First-principles data

When rhombohedral KReBr$_6$ [R-3, No. 148] (-3% (0001) biaxial strain) is calculated with r2SCAN meta-GGA, the density of states within about 0.2 eV of the Fermi level is 0.537 states/eV per atom, the spin polarisation near the Fermi level is 99.99 %, the largest spin moment on one atom is 1.791 μB, the energy relative to the unstrained cell is 5.543 meV/atom and the mean in-plane stress, positive in tension is -0.851 GPa.

When rhombohedral Ca$_4$RuO$_6$ [R-3c, No. 167] (under uniaxial strain of -0.8% in the [0001] direction) is calculated with GGA-PBEsol, the volume is 12.4 Å³ per atom.

We ran MACE-MPA-0 (machine-learned potential) on hexagonal ZrNbGe$_2$ [P-6m2, No. 187] (P = 5 GPa) and found that its volume is 18.5 Å³ per atom.

When trigonal ordered In$_{0.5}$Al$_{0.5}$P$_{0.5}$As$_{0.5}$ [P3m1, No. 156] (under uniaxial strain of -3% in the [1-100] direction) is calculated with PET-OMAD-S+D3(BJ) (machine-learned potential), the volume is 23.1 Å³ per atom.